Calculated properties

formula; symmetry; functional; remark; formation energy referenced to the Pmm2 phases of In5As3S3 and In5As3O3 [meV atom⁻¹]
In5As3S2O; #25; PBEsol+D3(BJ); doubtful: it includes the strain energy of another functional's geometry; -1.949
In5As3SO2; #25; SevenNet-l3i5 (machine-learned potential); doubtful: the cell and its end members may not have kept one structure; 14.90